Simulation summary

Within DFT (PBE), Cs2LiInBr6 [P4/mmm] (P4/mmm order with 33% unlike pairs) is found to have a ΔE vs. Fm-3m order of 48.10 meV per atom. Within SevenNet-l3i5 (machine-learned potential), ordered Ca0.25Sr0.75O2 [R-3] (remark: without LO-TO splitting) is found to have a top zone-centre optical mode of 887 cm⁻¹. Rh3Ru7 [P3m1] (under biaxial strain of +3% in the (10-10) plane, other dimensions fixed) was studied in PET-MAD-S 1.6 (machine-learned potential), where its total energy per atom referenced to zero strain equals 44.74 meV per atom and its half-trace of the in-plane stress tensor (compression negative) equals 16.66 GPa. Within DFT (PBEsol), O9Pb3Ti2Zr [Pm] (remark: doubtful) is found to have a conduction-band effective mass of 0.96 m0.